## Ca6SnO8 [Fm-3m], temperature: 300, carriers: electrons, doping: 19
r2SCAN results
AMSET-calculated n-type mobility at 300 K along the axis with the second-highest mobility: 103 cm²/(V s)
polar optical phonon (POP) fraction of intrinsic electron scattering at 300 K: 100 %
electron POP scattering rate at 300 K (undoped crystal): 39.8 per ps
electron mobility at n = 10¹⁹ cm⁻³ and 300 K (AMSET): 85 cm²/(V s)
electrical conductivity at an electron concentration of 10¹⁹ cm⁻³ and 300 K (AMSET): 136 S/cm
peak n-type thermoelectric power factor S²σ at 300 K along the most favorable axis, from AMSET: 3.5 μW/(cm K²)

## calcite-type LuBO₃, temperature: 300, carriers: electrons, doping: 19
r2SCAN results
AMSET-calculated n-type mobility at 300 K along the axis with the second-highest mobility: 31 cm²/(V s)
polar optical phonon (POP) fraction of intrinsic electron scattering at 300 K: 98 %
electron POP scattering rate at 300 K (undoped crystal): 111.1 per ps
electron mobility at n = 10¹⁹ cm⁻³ and 300 K (AMSET): 47 cm²/(V s)
electrical conductivity at an electron concentration of 10¹⁹ cm⁻³ and 300 K (AMSET): 76 S/cm
peak n-type thermoelectric power factor S²σ at 300 K along the most favorable axis, from AMSET: 3.2 μW/(cm K²)

## Nd2O2(O2) [C2/m], temperature: 300, carriers: electrons, doping: 19
r2SCAN results
AMSET-calculated n-type mobility at 300 K along the axis with the second-highest mobility: 27 cm²/(V s)
polar optical phonon (POP) fraction of intrinsic electron scattering at 300 K: 98 %
electron POP scattering rate at 300 K (undoped crystal): 77.0 per ps
electron mobility at n = 10¹⁹ cm⁻³ and 300 K (AMSET): 25 cm²/(V s)
electrical conductivity at an electron concentration of 10¹⁹ cm⁻³ and 300 K (AMSET): 41 S/cm
peak n-type thermoelectric power factor S²σ at 300 K along the most favorable axis, from AMSET: 24.4 μW/(cm K²)

## ilmenite-type ZnGeO₃, temperature: 300, carriers: electrons, doping: 19
r2SCAN results
AMSET-calculated n-type mobility at 300 K along the axis with the second-highest mobility: 225 cm²/(V s)
polar optical phonon (POP) fraction of intrinsic electron scattering at 300 K: 95 %
electron POP scattering rate at 300 K (undoped crystal): 29.0 per ps
electron mobility at n = 10¹⁹ cm⁻³ and 300 K (AMSET): 168 cm²/(V s)
electrical conductivity at an electron concentration of 10¹⁹ cm⁻³ and 300 K (AMSET): 268 S/cm
peak n-type thermoelectric power factor S²σ at 300 K along the most favorable axis, from AMSET: 3.3 μW/(cm K²)